First-principles data

compound; system; theory; remark; WF [eV]
HfSeTe; isolated sheet; LDA; -; 5.08
TaSe₂; isolated sheet, bilayer, 0° twist, Se at the hollow site; GGA-PBE; -; 5.41
HfSTe; isolated sheet, 2L, parallel, top-layer Te over bottom-layer Hf; optB86b-vdW; doubtful; 4.97
TaS₂; isolated sheet, 180°-twisted bilayer, S-on-Ta stacking; LDA; -; 6.26
CdSiSeTe₂; isolated sheet, 180°-twisted bilayer, Te-on-Si stacking; rev-vdW-DF2; doubtful; 4.75
TaSSe; sheet, two layers, parallel, Se over S; rev-vdW-DF2; doubtful; 5.85
InPN2; sheet, two layers, turned 180°, N over N; LDA; doubtful; 4.40
ordered PtS₀.₅Te₀.₅; isolated sheet, 2L, parallel, top-layer S over bottom-layer Te; PBE+D3(BJ); doubtful; 4.59